First-principles data

* Sr$_{6}$Pd$_{2}$Zn in P-31m, no. 162: r²SCAN reflectance (450 nm) 49 %, reflectance (550 nm) 67 %, reflectance (633 nm) 69 %, reflectance (650 nm) 68 %
* Ag$_{2}$Au$_{2}$Ge in C2/m, no. 12: r²SCAN reflectance (450 nm) 64 %, reflectance (550 nm) 66 %, reflectance (633 nm) 69 %, reflectance (650 nm) 69 %
* Cu12Ge3Si in P4/mmm: r²SCAN reflectance (450 nm) 43 %, reflectance (550 nm) 75 %, reflectance (633 nm) 88 %, reflectance (650 nm) 88 %
* Sc$_{5}$PTe$_{4}$ in R-3m, no. 166: r²SCAN reflectance (450 nm) 29 %, reflectance (550 nm) 25 %, reflectance (633 nm) 20 %, reflectance (650 nm) 19 %